DFT results

r2SCAN run on amorphous InGaZnO_x (In/Ga/Zn molar ratio 2/1/3), Zn atom (bonded to 4 O; 3.49 Å from the defect) at interstitial H (charge -1; as a hydroxyl; nearest metals Zn at 2.5 Å, Zn at 2.6 Å, In at 2.7 Å, In at 2.9 Å and Zn at 2.9 Å) (remark: such values missed their lab check; a learned potential made the glass; it may ionize in a larger cell; metals trap two of the electrons, and in HSE06 such forms are almost never as stable as charge +1) finished: ⁶⁷Zn C_Q = 22.6 MHz, electric field gradient asymmetry parameter = 0.51
ωB97M-V/C-PCM//B3LYP-D4 run on Si-O bond breaking by OH⁻ in the water-solvated Si(CH3)(OH)2-OSi(OH)3 cluster model of a low-permittivity organosilicate, plus 3 explicit H2O, etchant conc. 1 M, proceeding associatively (remark: this method missed its lab check; the change with temperature is unreliable) finished: common logarithm of the transition-state theory (TST) rate per bond per second in 1 molar etchant at 80 °C = 3.7
r2SCAN run on a-InZnO (In:Zn = 1:1), O atom (bonded to 1 In and 3 Zn; 3.42 Å from the defect) at interstitial H (charge -1; as a hydroxyl; nearest metals Zn at 2.4 Å, Zn at 2.4 Å, Zn at 2.5 Å, In at 2.7 Å and In at 3.0 Å) (remark: not checked against measurements; a learned potential made the glass; it may ionize in a larger cell; metals trap two of the electrons, and in HSE06 such forms are almost never as stable as charge +1; without the cell's charged background, about 0.2 eV higher per unit of positive charge; with the core hole its sign may differ) finished: initial-state oxygen 1s core-electron binding energy minus its mean value in the film without defects = -0.36 eV, initial-state O 1s core-level shift (CLS) from the same atom's binding energy in the pristine structure = -0.13 eV
HSE06 (partly with r2SCAN force constants) + T-matrix and Boltzmann transport run on m-HfO2, substitutional vanadium impurity at the Hf site, charge state +1, free-carrier scattering neglected, defect concentration 1 × 10²⁰ cm⁻³, directionally averaged (remark: the same calculation in r2SCAN missed its lab check on dopants that give free carriers; the defect's scattering is probably a little low; the host's anharmonic force constants fit less well than usual) finished: LTC at 300 K with the defect modelled solely by changes in interatomic force constants = 9.19 W m-1 K-1
r2SCAN+rVV10 run on non-crystalline Al3O3N, reaction Al-O + H2O → Al-OH + H-O of one molecule with one Al-O bond, at one 1.77 Å bond picked for a low product, with the attacked Al bonded to 3 O and 1 N, and the leaving O to 3 Al at angles of 92° and 134° to the bond, in the product (remark: a learned potential made the glass; other bonds change too; the molecule splits at another bond first) finished: Al(attacked)–O(leaving) distance = 2.97 Å, distance between the attacked Al and the O of the molecule = 1.77 Å, separation between the incoming molecule's O and the transferred H = 2.56 Å, distance between the leaving-group oxygen and the transferring hydrogen = 0.97 Å
r2SCAN+rVV10//rev-vdW-DF2 run on the reaction SiCl2SiCl3* → SiCl3* + SiCl2* on Si-terminated C54-TiSi2(111) precovered with 8.8 Si per nm², 1.36 nm² cell (remark: not checked against measurements) finished: reaction energy for separately adsorbed reactants and products = -0.38 eV
transition-state theory on optB88-vdW//r2SCAN+rVV10 run on clean TiN(100) surface, reaction [CH3O]* + Ru(EtCp)2 → EtCp* + [CH3O]Ru(EtCp) (Ru(EtCp)2 = bis(ethylcyclopentadienyl)ruthenium) at a full inhibitor layer of trimethoxy(propyl)silane (bound by Si(nPr)(OMe)3 → SiC5H13O2* + CH3O*; 1.7 per nm²), 10 Pa gas pressure, 1.78 nm² cell (remark: not checked against measurements; from a constrained structure, not a true saddle; its electronic state is in doubt; with estimated vibrations) finished: lg(k/s⁻¹) for the reaction starting from the adsorbed state, 250 °C = -43.8
optB86b-vdW on r2SCAN geometries run on hexagonal C1 W1 (P-6m2), Ag diffusion by exchange with a vacancy, substitutional on the W site, paired with V_W (remark: not checked against measurements) finished: solute–vacancy binding energy (positive = attractive) = 1.03 eV